Computed values

Crystal, Symmetry, Functional, Mean atomic volume [Å^3/atom]
TiTa2Co9, "Cmmm, No. 65", PET-OMat-S (machine-learned potential), 11.8